DFT results

hexagonal SnGe (P6_3mc), at 6 GPa by GFN1-xTB (tight binding) -> enthalpy difference with respect to the zincblende (ZB) structure 19.38 meV per atom